BrIrSe (space group Pmmn, #59) by rVV10 => energy of formation -0.34 eV/atom
gallium bismuth oxide (GaBiO) (space group R-3m, #166) by GAM (remark: doubtful: it includes the strain energy of another functional's geometry) => energy of formation -0.64 eV/atom
YLu2Au3 intermetallic (space group P4/mmm, #123) by LAK => energy of formation -0.85 eV/atom
niobium vanadium rhenium sulfide (Nb2VReS8) (space group Imm2, #44) by rVV10 => energy of formation -1.00 eV/atom
niobium sulfide (Nb2S9) (space group C2/c, #15) by SCAN+rVV10 (remark: doubtful: it includes the strain energy of another functional's geometry) => energy of formation -0.74 eV/atom
tin scandium telluride (SnSc2Te4) (space group R3m, #160) by rev-vdW-DF2 => energy of formation -0.92 eV/atom
hafnium zirconium sulfide (HfZr5S6) (space group P-62m, #189) by DFT-r2SCAN => energy of formation -1.57 eV/atom
GaKS4Si (space group C2, #5) by DFT-r2SCAN => energy of formation -0.99 eV/atom